{"formula": "ZnRhF5", "sg": "C2/c", "case": "Zn on Rh's site", "xc": "r2SCAN with HSE06 band edges", "remark": "further charges may be stable", "unpaired-spin count for q = 0": 1, "unpaired-spin count for q = -1": 0.00}
{"formula": "SrxBa1−xGd2O4 (x = 0.5)", "sg": "Pnma", "case": "statistically disordered mixed crystal", "xc": "DFT-HSE06", "calculated band gap [eV]": 4.89}
{"formula": "olivine-type LiMgAsO4", "case": "(010)-oriented surface, top layer a half-occupied layer of Li, then O, from the bulk band edges", "xc": "DFT-HSE06", "EA [eV]": 2.46}
{"formula": "Tl3Cr2O8", "sg": "R-3m", "xc": "r2SCAN+rVV10", "calculated smallest valence-to-conduction band separation at the same k-point [eV]": 0.31, "calculated band gap in the presence of spin-orbit coupling [eV]": 0.18}
{"formula": "La5Ir4Sn10", "sg": "P4/mbm", "case": "(110)-oriented surface, top layer a half-occupied layer of La, then 2 Sn", "xc": "DFT-r2SCAN", "out-of-plane displacement of outer lanthanum atoms (positive away from the slab centre) [angstrom]": -0.31}
{"formula": "Cs2Ac2ZrSe6", "sg": "C2/m", "case": "cesium vacancy (VCs)", "xc": "r2SCAN+rVV10 with HSE06 band edges", "remark": "further charges may be stable", "free-to-bound emission linewidth at room temperature (electron capture in charge state 0) [eV]": 0.51}
{"formula": "ZnSnSbP", "sg": "Cc", "case": "(010)-oriented surface, top layer Zn, then P", "xc": "r2SCAN+rVV10", "surface energy [J/m^2]": 0.81}
{"formula": "Sn3WO6", "sg": "C2/c", "case": "neutral O vacancy, site 8f at 0.21 0.14 0.06, O-rich", "xc": "r2SCAN+rVV10", "unrelaxed E_form [eV]": 4.59, "change in net magnetic moment [μ_B]": 0.0}